Calculated properties

HLE16 run on Pb₁₂S₁₀TeSe in C2/m, no. 12 finished: calculated band gap E_g = 1.58 eV